According to DSH, CuCdAlS3 (Cm) (+2% biaxial strain in the (001) plane) has a calculated energy band gap of 2.6 eV. At the DFT-LDA level, Ge4STe3 (C2/m) (remark: doubtful: it includes the strain energy of another functional's geometry) shows a heat of formation of -0.1 eV atom⁻¹. According to r2SCAN meta-GGA, ZrSi4C2Ge3 (Imm2) (remark: without LO-TO splitting) has a maximum zone-center phonon frequency (no LO-TO splitting) of 801 cm⁻¹. According to PBEsol+D4, Cs3TeO4F (P-43m) has a heat of formation of -1.7 eV atom⁻¹. According to DFT (PBEsol), PbZn3TeSe3 (Pm) has a static dielectric constant ε_0 of 14. According to PET-OMat-S (machine-learned potential), ordered InAs0.4Sb0.6 (Imm2) (-4.5% biaxial strain in the (001) plane) has a cell volume per atom of 32 Å^3/atom. At the LAK level, Zr2WNi (P4/mmm) shows an electronic density of states near the Fermi level (within about 0.2 eV) of 0.804 states/eV per atom and an average Fermi velocity of 3.999 10⁵ m/s. According to PBEsol+DMFT, WRu (Pm-3m) (on the lattice of TiRu) has a maximum long-time d-shell magnetic moment in the paramagnetic phase of 0.331 Bohr magnetons, a largest instantaneous d-shell magnetic moment of 1.548 Bohr magnetons and an effective mass enhancement of 1.251. According to HSE06 hybrid DFT, ordered K0.5Rb1.5PdH2 (Amm2) (remark: without LO-TO splitting) has a maximum zone-center phonon frequency (no LO-TO splitting) of 1645 cm⁻¹. At the PET-MAD-S 1.6 (machine-learned potential) level, NiPtCu8 (P4/m) shows a cell volume per atom of 12 Å^3/atom. At the PET-OMat-S (machine-learned potential) level, Cd3HgZn2Te5Se (Cm) shows a G_H of 16.17 GPa, a modulus of elasticity (Hill average) of 42.41 GPa, a highest Γ-point phonon frequency of the simulation cell of 182.4 cm⁻¹, an enthalpy of mixing ΔH_mix from the Cm end members Cd3HgZn2Te6 and Cd3HgZn2Se6 of 6.217 meV atom⁻¹, a Poisson's ratio from the Hill-averaged bulk and shear moduli of 0.311 and a polycrystalline longitudinal sound velocity of 3.187 km/s. At the SevenNet-0 (machine-learned potential) level, BeZn3O4 (I-42m) (at 2.5 GPa) shows a lowest zone-center optical phonon frequency (negative if imaginary) of 138.6 cm⁻¹. According to r2SCAN meta-GGA, RbTl2NbSe4 (I-42m) (at 3 GPa) (remark: without LO-TO splitting) has a maximum zone-center phonon frequency (no LO-TO splitting) of 319 cm⁻¹. According to r2SCAN meta-GGA, HgSnBiAs (I2_12_12_1) has a lattice parameter along the a axis of 6.301 Å, a unit cell dimension b of 6.495 Å, a lattice parameter c of 12.94 Å, a calculated density of 7.568 g/cm3 and an average nearest-neighbor distance of 2.729 Å. According to r2SCAN+D3(BJ), Al2CTe (I-42d) has a calculated E_g^dir of 1.069 eV. At the DFT (PBEsol) level, Sc2Se (P4/nmm) shows a lowest zone-center optical phonon frequency (negative if imaginary) of 91.57 cm⁻¹. At the DFT (PBEsol) level, RbPbTlBr6 (P312) (+0.75% biaxial strain in the (11-20) plane) (remark: without LO-TO splitting) shows a maximum zone-center phonon frequency (no LO-TO splitting) of 145 cm⁻¹. According to DFT (PBEsol), ordered Al1.5Ga0.5SbBi (Fmm2) has a G_H of 25.78 GPa, a modulus of elasticity (Hill average) of 65.46 GPa, a highest Γ-point phonon frequency of the simulation cell of 312.5 cm⁻¹, an enthalpy of mixing ΔH_mix from the P-4m2 end members Ga2SbBi and Al2SbBi of 3.497 meV atom⁻¹, a Poisson's ratio from the Hill-averaged bulk and shear moduli of 0.270 and a polycrystalline longitudinal sound velocity of 3.841 km/s. According to BEEF-vdW, Ti3Al5 (P4/mmm) has a heat of formation of -0.3 eV atom⁻¹. At the r2SCAN meta-GGA level, RhCu2 (Fd-3m) shows a heat of formation of 0.1 eV atom⁻¹. According to PBE0, Sr3N2 (C2/m) has a calculated energy band gap of 2.3 eV. At the DFT-LDA level, L12 Fe3Al shows a magnetic moment of 1.7 Bohr magnetons per atom. Measurements on Fe3Al (Fm-3m) find a saturation moment per atom of 1.3 μB. At the PET-OMat-S (machine-learned potential) level, Pt2CdGa (P4/mmm) shows a G_H of 34.87 GPa, a modulus of elasticity (Hill average) of 96.93 GPa, a stiffness matrix element C11 of 197.2 GPa, a stiffness matrix element C12 of 99.55 GPa, a stiffness matrix element C13 of 136.2 GPa and a stiffness matrix element C33 of 185.1 GPa. According to OFR2, NbMo2Se2Te4 (P3m1) (remark: doubtful: it includes the strain energy of another functional's geometry) has a heat of formation of -0.5 eV atom⁻¹.